Calculated properties

compound	theory	remark	segregation energy from its most stable site in bulk Mo (negative if bound) [eV]
diffusion of fluorine along the Σ5 (310)[001] symmetrical tilt grain boundary in body-centered cubic molybdenum	RPBE	the same calculation in r2SCAN missed its lab check	-2.10